Calculated properties

* otherwise H-covered Si(001)-2×1, band of the twist of SiH2 bonded to Cl and Ge (one mode per cell) at the reacting site after the step SiH2Cl2(g) → SiH2Cl* + Cl* (at neighbouring atoms of two dimers in one row (bare Ge and bare Ge)), 2.4 nm² cell: rev-vdW-DF2 (remark: the product may have lower forms) harmonic vibrational wavenumber ν̃ 675 cm-1
* hydroxylated α-Al2O3(0001), with 15.3 bridging OH per nm², band of the O-H stretch of weakly hydrogen-bonded OH bonded to two Al (the lower in wavenumber of 2 such; one mode per cell) at the reacting site after the step O-H* + SiMe2(NMe2)2 → O-SiMe2(NMe2)* + HNMe2, 1.4 nm² cell: rev-vdW-DF2 (remark: such values missed their lab check in r2SCAN+rVV10; the product may have lower forms) harmonic vibrational wavenumber ν̃ 3722 cm-1